DFT results

a free-standing (110) film of 8 cation layers cut from polar orthorhombic (Pca21) HfO2 (polar axis c, with 1 HCl taken up on each face per 36 Å² cell) was studied in r²SCAN+rVV10 (remark: not checked against measurements), where its surface excess stress parallel to the cell edge of length 5.04 Å (positive values indicate tension) equals -1.71 N/m, its surface stress in the in-plane direction orthogonal to the 5.04 Å edge of the surface cell (positive values tensile) equals 0.67 N/m and its magnitude of the surface shear stress along the 5.04 Å cell edge equals 0.01 N/m.